Calculated properties

Calculations on SF6 on the clean bixbyite Y2O3(111) surface (coverage 0.52 per nm², reacted: split into SF4 (on Y) and 2 × F (on Y), 2 S-F bonds opened) with ωB97M-V//r²SCAN+rVV10 (remark: not checked against measurements; other products may be lower) yield a ΔE_ads, reactive, from the gas phase (exothermic < 0) of -1.38 eV.

Calculations on a vacuum-separated ZrO2 (100) slab containing 6 cation planes and constructed from the antipolar orthorhombic structure (space group Pbca) (indices referred to a 10.1 × 5.3 × 5.1 Å cell, 2 O adsorbed as peroxide per 27 Å² surface cell on each side) with one-shot HSE06 on r²SCAN+rVV10 orbitals and geometries (remark: not checked against measurements) yield an E_surf (mean of both faces, relative to the crystal and free O2 at 0 K) of 2.09 J/m², an energy with respect to the bulk monoclinic (P21/c) phase and isolated O2 at 0 K of 637.3 meV per cation, a relative energy of the parent bulk polymorph, referenced to bulk monoclinic P21/c of 54.5 meV per cation, a peroxide formation energy per added O, referenced to the clean slab and O2 (negative = exothermic) of 0.283 eV and a ΔIP vs. bare film (bulk VBM reference, mean of both surfaces) of 1.67 eV.

Calculations on the gas-phase abstraction RuF5 + H → RuF4 + HF with r²SCAN-D4//ωB97X-D3(BJ) (remark: the same calculation in ωB97M-V missed its lab check on transition metals' reaction enthalpies) yield a molar reaction enthalpy Δ_rH at T = 298 K of -263.7 kJ/mol.

With r²SCAN-D4//ωB97X-D3(BJ), we obtain for gaseous IrCp(PH3) (name: (cyclopentadienyl)(phosphine)iridium) (remark: the singlet is spin-contaminated, so the true gap is probably about twice this) a singlet–triplet splitting ΔE_ST (singlet minus triplet, no ZPE) of 0.20 eV.

Calculations on an I atom (in H2ISi; bonded to Si, and to Ge of the surface) of reacted SiH2I2 (split into H2ISi (on Ge) and I (on Ge)) on Ge(100)-p(2×2) (clean, buckled dimers) (surface coverage 0.78 nm⁻²) with PBEsol ΔSCF on r²SCAN+rVV10 geometries (remark: its lab check passed, but had no case like this; other products may be lower) yield an I 3d5/2 binding energy (referenced to the vacuum level of the adsorbate-free surface, calibrated to one measured line) of 625.24 eV.

With DFT-PBEsol, we obtain for antipolar orthorhombic (Pbca) Hf0.5Zr0.5O2 with Ca on 3.12% of the cation sites and compensating vacancies on 1.56% of the O sites (clamped to the polar phase's (111) plane at -3% biaxial strain, in its own lowest orientation, one quasi-random Zr16Hf15CaO63 cell) (remark: not checked against measurements) a relative energy with respect to the ferroelectric Pca2_1 film of -21.6 meV per formula unit.

With ωB97M(2)//PBE0-D3(BJ), we obtain for the gas-phase reaction ZrCl3(NEt2) → ZrHCl3 + EtN=CHMe (remark: not checked against measurements) a ΔH(298 K) of reaction of 221.8 kJ/mol.

With HSE06+D3(BJ), we obtain for an O dangling bond (backed by three Hf) with added H near the interface of amorphous HfO2 on monolayer MoS2 (a-HfO2 side of interface 1, d = 2.0 Å) (remark: one site in one model) a total spin moment in charge state 0 of 0.00 Bohr magnetons.

Calculations on CH3F adsorbed on Si(100)-(2×1), with one Cl on each dimer atom (coverage 0.85 per nm², intact) with r²SCAN+rVV10 yield a surface deformation energy of 0.00 eV, a deformation energy of the adsorbate of 0.00 eV, an interaction energy of adsorbate and substrate frozen in their adsorbed geometries of -0.17 eV, a nonlocal dispersion contribution to the adsorption energy of -0.10 eV, a ZPE change on adsorption of 0.02 eV and a maximum harmonic frequency of the adsorbate of 3117 1/cm.

Calculations on Rh(acac)2 adsorbed on Si-terminated MnP-type RhSi(011) (axes b < a < c) (acac: acetylacetonate) with rev-vdW-DF2 yield a Bader net charge Q_ads of -1.78 e, a ΔΦ (after minus before adsorption) at one adsorbate per 1.58 nm² of -0.98 eV and a maximum harmonic vibrational wavenumber of the adsorbate of 3104 1/cm.

With r²SCAN+rVV10, we obtain for the reaction Br(g) → Br(surface) on Al(111) surface carrying 10.9 adsorbed bromine atoms per nm², with no termination before adsorption (A = 0.83 nm² per surface cell) (remark: this method missed its lab check; a rebuilt layer, which a real surface needn't reach) a cumulative average reaction energy up to this coverage, starting from zero of -3.08 eV.

Calculations on an O atom (bonded to 1 In, 1 Ga and 1 Zn; to 1 In, 1 Ga and 2 Zn without the defect; 3.15 Å from the defect) at interstitial H (charge -1; as a hydroxyl; nearest metals Zn at 2.4 Å, Zn at 2.4 Å, Zn at 2.4 Å, Zn at 2.9 Å and Zn at 3.0 Å) in amorphous InGaZnO4 with DFT-r2SCAN (remark: such values missed their lab check; a learned potential made the glass; metals trap two of the electrons, and in HSE06 such forms are almost never as stable as charge +1; includes a lasting rearrangement of the glass) yield a ¹⁷O NMR quadrupolar coupling parameter C_Q of 4.90 MHz and a quadrupolar asymmetry parameter η_Q of 0.22.

With ωB97X-D3(BJ), we obtain for gaseous InH2(NMe3)⁻ (singlet, anion of: dihydrido(trimethylamine)indium) a zero-point energy E_ZP of 3.572 eV.

With B3LYP-D4/C-PCM, we obtain for the first intermediate in the aqueous cleavage of the Si-O bond of Si(OSiH3)2F-OSiH3 (a cluster model of SiO2) by water (helped by F⁻) (3 further explicit waters, etchant at 1 mol/L, associative path; at this point: adduct) a distance between the central Si and the leaving O of 1.655 Å.

Calculations on an isolated pair of neutral Be and Na atoms (lowest electronic state found, relative to the separate atoms) with scalar-relativistic CCSD(T) (remark: not checked against measurements) yield a potential energy of interaction with the atoms 0.6 Å apart of 92.01 eV, a potential energy of interaction with the atoms 0.7 Å apart of 54.98 eV, a potential energy of interaction with the atoms 0.8 Å apart of 34.35 eV, a potential energy of interaction with the atoms 0.9 Å apart of 22.65 eV, a potential energy of interaction with the atoms 1 Å apart of 15.80 eV and a potential energy of interaction with the atoms 1.1 Å apart of 11.62 eV.

Calculations on CaTiO3 crystallized in a perovskite lattice ((001) film biaxially strained by -3%, Pm structure, pseudo-cubic cell with a ≤ b) with DFT-PBEsol (remark: the same calculation in r2SCAN+rVV10 missed its lab check; the cell is polar, so this may be a frozen ferroelectric's response; r2SCAN+rVV10 missed a lab check of how strain shifts anatase's soft mode) yield a soft-mode frequency ω_s in the a direction of 149 1/cm, a soft-mode frequency along the b axis of 153 1/cm, a wavenumber of the soft transverse optical phonon polarised along c of 130 1/cm, a Δε_soft/ε_ion along a of 0.10, a soft-mode share of the b-axis lattice permittivity of 0.19 and a soft-mode fraction of the ionic dielectric constant along c of 0.27.

With r²SCAN-D4//ωB97X-D3(BJ), we obtain for the gas-phase dissociative electron attachment e⁻ + BCl2(OiPr) → BCl2 + OiPr⁻ (remark: not checked against measurements) a thermochemical threshold at 0 K of 3.87 eV.

With LAK on r²SCAN geometries, we obtain for an In atom (bonded to 6 O; to 5 O without the defect; 3.60 Å from the defect) at an O vacancy (charge +2; the missing O was bonded to 2 In, 1 Ga and 1 Zn; nearest metals Ga at 2.3 Å, In at 2.3 Å, In at 2.5 Å, Zn at 2.7 Å and In at 3.6 Å) in amorphous In-Ga-Zn oxide (In:Ga:Zn = 4:1:1) (remark: such values missed their lab check, which had only other elements; a learned potential made the glass; includes a lasting rearrangement of the glass) a ¹¹⁵In quadrupolar coupling constant C_Q of -169 MHz.

Calculations on an N atom (in C6H6N; bonded to H and C, and to Ru of the surface) of the adsorbed product of the step aniline → NHPh* + H* (aniline dissociates at a bond to H) on bare Ru(0001) slab (surface coverage 0.99 nm⁻²) with r²SCAN on r²SCAN+rVV10 geometries (remark: the product may have lower forms) yield a ground-state Bader charge of N of -1.20 e, a N Bader charge (core-hole state, incl. hole charge) of -1.20 e and a Bader electron gain ΔN of the adsorbate in response to core ionization (overestimates the transferred charge) of 0.74.

Calculations on gaseous CH2FBr (name: bromofluoromethane) with ωB97M-V//ωB97X-D3(BJ) yield an energy of the relaxed cation relative to the cation at the neutral geometry of -0.09 eV.

With DFT-r2SCAN, we obtain for Pt3In7 (#229) (relaxed using the r2SCAN functional) a ρ₀λ product (constant mean free path approximation) of 21.0 ×10⁻¹⁶ Ω m².

With scalar-relativistic CCSD(T), we obtain for a neutral Xe atom interacting with a neutral Tl atom in vacuum (lowest potential curve found, separated-atom asymptote set to zero) (remark: not checked against measurements; lacks spin-orbit coupling, which matters here) a potential energy of interaction with the atoms 2 Å apart of 10.03 eV, a potential energy of interaction with the atoms 2.2 Å apart of 5.321 eV, a potential energy of interaction with the atoms 2.4 Å apart of 2.814 eV, a potential energy of interaction with the atoms 2.6 Å apart of 1.458 eV, a potential energy of interaction with the atoms 2.8 Å apart of 0.722 eV and a potential energy of interaction with the atoms 3 Å apart of 0.328 eV.

Calculations on the aqueous cleavage of the Hf-O bond of Hf(OH)3-OY(OH)2(H2O) (a cluster model of doped or mixed HfO2) by HF with H3O⁺ (extra explicit H2O: 3, etchant: 1 mol/L, preassociated, pathway: metal binds incoming ligand first) with LC-ωPBE-D3(BJ)/SMD//B3LYP-D4 (remark: this method missed its lab check; includes the metal's uptake of water; the metal may hold too few waters; forms with a further bridge, which can be much lower, were left out) yield a G_rel of the reactant complex (RC) at 25 °C, with the infinitely separated reactants set to zero of -192.2 kJ/mol, a free energy of the Hf–F bond-forming transition state TS1 relative to the isolated reactants at 25 °C of -156.1 kJ/mol, a free energy of intermediate 1 (bond not yet cleaved, new ligand other than water bound to the metal) at 25 °C with respect to the separated reactants of -228.9 kJ/mol, a G_rel of the 2nd TS (2 H transfers, T = 25 °C, zero at isolated reactants) of -185.6 kJ/mol, a second-intermediate free energy referenced to the free reactants (bond not yet broken, entering group other than water bonded to the metal, 25 °C) of -193.8 kJ/mol and a Gibbs free energy change from the isolated reactants to transition state 3 (hafnium–oxygen bond scission) at 25 °C of -188.1 kJ/mol.

With optB88-vdW//rev-vdW-DF2, we obtain for the elementary step CH2CHCCH* + * → CHCHCCH* + H* on Ir(211) (remark: the same calculation in rev-vdW-DF2 missed its lab check) an intrinsic activation energy of the surface step, from the adsorbed reactant of 0.74 eV and a transition-state energy referenced to the vapour-phase reactant of -3.22 eV.

With DFT (LDA), we obtain for a 5-layer stack of MoS2 in AbA CaC AcA BaB AbA stacking (stacking listed bottom to top, anions in uppercase) (remark: not checked against measurements) an absolute VBM position (referenced to the vacuum above) of -5.358 eV and a conduction band minimum relative to the top vacuum level of -4.573 eV.

Calculations on the transition state of the gas-phase abstraction Nb(CH3)3Cl2 + H → Nb(CH3)3Cl + HCl (doublet path) with ωB97X-D3(BJ) yield a breaking niobium–chlorine bond distance of 2.36 Å, a Mayer bond order for the Nb-Cl bond being cleaved of 0.98, a length of the forming H–Cl bond of 1.74 Å and a Mayer bond index for the forming H-Cl bond of 0.30.

Calculations on an ordered alloy with C on 1 of 8 N sites in AlN (P63mc) (wurtzite structure, neutral Al8N7C cell of symmetry Cm) with DFT-r2SCAN yield an average lattice parameter a referred to the host unit cell of 3.128 Å, a mean c lattice constant per host cell of 4.989 Å, an average cell angle ⟨α⟩ in the parent-cell basis of 91.19 °, a mean cell angle β (of the host's cell) of 88.81 degrees, a mean cell angle γ (of the host's cell) of 119.43 degrees and an atomic magnetic moment of carbon of 0.37 Bohr magnetons.

With rev-vdW-DF2, we obtain for the reaction Co(Me-amd)2* + H* → Co(Me-amd)* + HMe-amd* on Al/Co-terminated CoAl(110) (HMe-amd: N,N'-dimethylacetamidine, Me-amd: N,N'-dimethylacetamidinate) (remark: this method missed its lab check; the saddle has no imaginary mode on a rigid slab; the program warned about an electronic state; the saddle is only one stage's, and another may be higher; DFT didn't follow the whole path) an activation barrier from reactants adsorbed at infinite separation of 2.00 eV.

With DLPNO-CCSD(T)/CBS//B3LYP-D4 plus ωB97M-V/SMD solvation, we obtain for the aqueous cleavage of the Si-N bond of SiCl(OH)2-NHSiH3 (a cluster model of nitride with leftover Cl) by acid hydrolysis with H3O⁺ (3 additional explicit water molecules, 1 M etchant, associative mechanism) (remark: this method missed its lab check) a G_rel of the reactant complex (RC) at 25 °C, with the infinitely separated reactants set to zero of 39.0 kJ/mol, a free energy of the Si–O bond-forming transition state TS1 relative to the isolated reactants at 25 °C of 56.3 kJ/mol, a G_rel of the 1st intermediate (adduct, T = 25 °C, referenced to separated reactants) of 32.0 kJ/mol, a free energy of the hydrogen-transfer transition state TS2 with respect to the isolated reactants at 25 °C of 41.4 kJ/mol, a Gibbs free energy of the second intermediate (adduct) relative to the separated reactants at 25 °C of 19.5 kJ/mol and a Gibbs free energy change from the isolated reactants to transition state 3 (silicon–nitrogen bond scission) at 25 °C of 45.1 kJ/mol.

Calculations on CH2C(O)CHNCH* + O* → CH2C(O)CHNC* + OH* on Cu(111) with optB88-vdW//rev-vdW-DF2 (remark: the same calculation in rev-vdW-DF2 missed its lab check) yield an activation barrier from reactants adsorbed at infinite separation of 0.33 eV.

Calculations on gaseous MoF2 (name: molybdenum difluoride) with B2GP-PLYP-D3(BJ)//ωB97X-D3(BJ) (remark: not checked against measurements) yield a vertical IP of 8.90 eV and an IE_ad of 8.75 eV.

Calculations on anatase TiO2 ((001) film clamped to the lattice of SrVO3, space group I41/amd, the ideal anatase cell's axes a ≤ b, single domain at 0 K and fixed strain) with DFT-PBEsol (remark: the same calculation in r2SCAN+rVV10 missed its lab check) yield an average static dielectric constant of 67.7, a static out-of-plane permittivity of 29.0, an a-axis static dielectric constant of 87.0, a static permittivity ε_b of 87.0 and a zero-frequency relative permittivity for E ∥ c of 29.0.